r2SCAN meta-GGA predicts that an O atom (neighbours Ga at 1.83 Å (which has 4 O), Ga at 1.85 Å (4 O); 3.94 Å from the defect) at an O vacancy holding one H (charge -1; as H on metal; the missing O was bonded to 3 Ga; nearest metals Ga at 1.4 Å, Ga at 1.7 Å, Ga at 2.1 Å, Ga at 3.1 Å and Ga at 3.5 Å) in Ga2O3 in the amorphous state (remark: not checked against measurements; a learned potential made the glass; metals trap two of the electrons; without the cell's charged background, about 0.2 eV higher per unit of positive charge; with the core hole its sign may differ) has an initial-state O 1s binding energy relative to the average for oxygen in the defect-free film of -0.38 eV and an O 1s BE shift (initial state only, same atom, defective minus pristine) of -0.51 eV.